DFT results

We ran DFT-PBEsol on chalcopyrite CuBSe2 (-4.5% biaxial strain in (100), no Poisson relaxation) (remark: without LO-TO splitting) and found that its highest Γ-point phonon frequency is 656 cm-1. We ran DFT (LDA) on ZnPb2O2I2 in #12 (remark: without LO-TO splitting) and found that its highest Γ-point phonon frequency is 545 cm-1.